Calculated properties

With HSE06 + Boltzmann transport with a constant relaxation time, we obtain for tetragonal Mo2N (r2SCAN-relaxed structure) (remark: the same calculation in r2SCAN missed its lab check on Hall coefficients for a constant mean free path; the lattice has imaginary phonons at 295 K in one or more functionals) an ordinary R_H (B ∥ a, B → 0, 295 K) of -1.00 ×10⁻¹⁰ m³/C, a R_H (ordinary, B → 0, B ∥ c, T = 295 K, negative if electron-like) of -1.26 ×10⁻¹⁰ m³/C and an ordinary ⟨R_H⟩ (295 K, B → 0, orientation average) of -1.09 ×10⁻¹⁰ m³/C. Calculations on niobium ruthenium phosphide (NbRuP) in Pnma (r²SCAN geometry, b < a < c setting) with HSE06 + Boltzmann transport with a constant mean free path (remark: the same calculation in r2SCAN missed its lab check; so anisotropic that a polycrystal's value can lie far from the mean) yield an ordinary R_H (B ∥ a, B → 0, 295 K) of 7.84 ×10⁻¹⁰ m³/C, an ordinary low-field Hall coefficient R_H for B ∥ b at 295 K (negative for electrons) of -4.30 ×10⁻¹⁰ m³/C, a R_H (ordinary, B → 0, B ∥ c, T = 295 K, negative if electron-like) of -9.85 ×10⁻¹⁰ m³/C and an ordinary ⟨R_H⟩ (295 K, B → 0, orientation average) of -2.10 ×10⁻¹⁰ m³/C. Calculations on Re2C in P63/mmc (r2SCAN structure) with r²SCAN + SOC + Boltzmann transport with a constant mean free path (remark: the same calculation in r2SCAN missed its lab check; so anisotropic that a polycrystal's value can lie far from the mean) yield an ordinary R_H (B ∥ a, B → 0, 295 K) of 0.629 ×10⁻¹⁰ m³/C, a R_H (ordinary, B → 0, B ∥ c, T = 295 K, negative if electron-like) of -2.41 ×10⁻¹⁰ m³/C and an ordinary ⟨R_H⟩ (295 K, B → 0, orientation average) of -0.384 ×10⁻¹⁰ m³/C. Calculations on B2 AuZn in Pm-3m (r2SCAN structure) with HSE06 + Boltzmann transport with a constant mean free path (remark: the same calculation in r2SCAN missed its lab check; the lattice has imaginary phonons at 295 K in one or more functionals) yield an ordinary Hall coefficient for ω_cτ ≪ 1 at 295 K (R_H < 0 for electrons) of 0.462 ×10⁻¹⁰ m³/C. With r²SCAN + SOC + Boltzmann transport with a constant relaxation time, we obtain for delafossite CoPtO2 (r2SCAN-relaxed structure) (remark: the same calculation in r2SCAN missed its lab check on Hall coefficients for a constant mean free path; the mean Hall coefficient's sign depends on the scattering that is assumed; may not be converged; so anisotropic that a polycrystal's value can lie far from the mean; numerically unsure, as it hardly conducts in one direction) an ordinary R_H (B ∥ a, B → 0, 295 K) of -0.468 ×10⁻¹⁰ m³/C, a R_H (ordinary, B → 0, B ∥ c, T = 295 K, negative if electron-like) of -2.19 ×10⁻¹⁰ m³/C and an ordinary ⟨R_H⟩ (295 K, B → 0, orientation average) of -1.04 ×10⁻¹⁰ m³/C. Calculations on C15 Al2Ca (r2SCAN-relaxed structure) with HSE06 + Boltzmann transport with a constant relaxation time (remark: the same calculation in r2SCAN missed its lab check on Hall coefficients for a constant mean free path) yield an ordinary Hall coefficient for ω_cτ ≪ 1 at 295 K (R_H < 0 for electrons) of 1.77 ×10⁻¹⁰ m³/C. With LAK + Boltzmann transport with a constant mean free path, we obtain for SrIrIn4 in Pmma (r2SCAN structure, axes b < c < a) (remark: the same calculation in r2SCAN missed its lab check) an ordinary R_H (B ∥ a, B → 0, 295 K) of 8.35 ×10⁻¹⁰ m³/C, an ordinary low-field Hall coefficient R_H for B ∥ b at 295 K (negative for electrons) of 5.30 ×10⁻¹⁰ m³/C, a R_H (ordinary, B → 0, B ∥ c, T = 295 K, negative if electron-like) of 9.11 ×10⁻¹⁰ m³/C and an ordinary ⟨R_H⟩ (295 K, B → 0, orientation average) of 7.58 ×10⁻¹⁰ m³/C. With LAK + Boltzmann transport with a constant mean free path, we obtain for zirconium palladium germanide (ZrPdGe) in Pnma (r²SCAN geometry, b < a < c setting) (remark: the same calculation in r2SCAN missed its lab check; its Fermi surface is small, so slight doping could change this greatly) an ordinary R_H (B ∥ a, B → 0, 295 K) of -275 ×10⁻¹⁰ m³/C, an ordinary low-field Hall coefficient R_H for B ∥ b at 295 K (negative for electrons) of 96.0 ×10⁻¹⁰ m³/C, a R_H (ordinary, B → 0, B ∥ c, T = 295 K, negative if electron-like) of 91.0 ×10⁻¹⁰ m³/C and an ordinary ⟨R_H⟩ (295 K, B → 0, orientation average) of -29.2 ×10⁻¹⁰ m³/C. Calculations on yttrium rhodium silicide (YRhSi) in Pnma (r²SCAN geometry, b < a < c setting) with PBEsol + Boltzmann transport with a constant relaxation time (remark: the same calculation in r2SCAN missed its lab check on Hall coefficients for a constant mean free path) yield an ordinary R_H (B ∥ a, B → 0, 295 K) of 0.918 ×10⁻¹⁰ m³/C, an ordinary low-field Hall coefficient R_H for B ∥ b at 295 K (negative for electrons) of 1.62 ×10⁻¹⁰ m³/C, a R_H (ordinary, B → 0, B ∥ c, T = 295 K, negative if electron-like) of -3.21 ×10⁻¹⁰ m³/C and an ordinary ⟨R_H⟩ (295 K, B → 0, orientation average) of -0.222 ×10⁻¹⁰ m³/C. Calculations on zirconium nickel silicide (ZrNiSi) in Pnma (r²SCAN geometry, b < a < c setting) with r²SCAN + SOC + Boltzmann transport with a constant relaxation time (remark: the same calculation in r2SCAN missed its lab check on Hall coefficients for a constant mean free path) yield an ordinary R_H (B ∥ a, B → 0, 295 K) of -97.7 ×10⁻¹⁰ m³/C, an ordinary low-field Hall coefficient R_H for B ∥ b at 295 K (negative for electrons) of 22.9 ×10⁻¹⁰ m³/C, a R_H (ordinary, B → 0, B ∥ c, T = 295 K, negative if electron-like) of 70.5 ×10⁻¹⁰ m³/C and an ordinary ⟨R_H⟩ (295 K, B → 0, orientation average) of -1.46 ×10⁻¹⁰ m³/C. Calculations on Sr2Au6Zn3 intermetallic in R-3c (r2SCAN-relaxed structure) with HSE06 + Boltzmann transport with a constant mean free path (remark: the same calculation in r2SCAN missed its lab check; the mean Hall coefficient's sign depends on the scattering that is assumed) yield an ordinary R_H (B ∥ a, B → 0, 295 K) of -2.42 ×10⁻¹⁰ m³/C, a R_H (ordinary, B → 0, B ∥ c, T = 295 K, negative if electron-like) of 2.79 ×10⁻¹⁰ m³/C and an ordinary ⟨R_H⟩ (295 K, B → 0, orientation average) of -0.688 ×10⁻¹⁰ m³/C. Calculations on Pt2In3 intermetallic in P-3m1 (r2SCAN-relaxed structure) with PBEsol + Boltzmann transport with a constant relaxation time (remark: the same calculation in r2SCAN missed its lab check on Hall coefficients for a constant mean free path) yield an ordinary R_H (B ∥ a, B → 0, 295 K) of 5.24 ×10⁻¹⁰ m³/C, a R_H (ordinary, B → 0, B ∥ c, T = 295 K, negative if electron-like) of 5.29 ×10⁻¹⁰ m³/C and an ordinary ⟨R_H⟩ (295 K, B → 0, orientation average) of 5.25 ×10⁻¹⁰ m³/C.